Calculated properties

r²SCAN+rVV10 predicts that a gain peak (mostly the bend of NH bonded to two Si; the 2nd highest in wavenumber of 3 such) in the infrared difference spectrum (after less before, reacting groups only, field normal to the surface, 20 cm-1 line width) of the step N-H* + SiH2I2 → N-SiH2I* + HI on β-Si3N4(0001) surface terminated with 6.0 NH2 and 6.0 NH per nm² (1.5 nm² cell) (remark: not checked against measurements; the product may have lower forms) has an IR intensity increase ΔI per cell, as one line of the same peak height of 9.9 km/mol. r²SCAN+rVV10 gives a gain peak (mostly the umbrella of CH3 bonded to Si) in the infrared difference spectrum (after less before, reacting groups only, field normal to the surface, 20 cm-1 line width) of the step O-H* + SiMe2(NMe2)2 → O-SiMe2(NMe2)* + HNMe2 on hydroxylated α-Al2O3(0001) (15.3 bridging OH/nm²) (1.4 nm² cell) (remark: not checked against measurements; the product may have lower forms) an IR intensity increase ΔI per cell, as one line of the same peak height of 18 km/mol.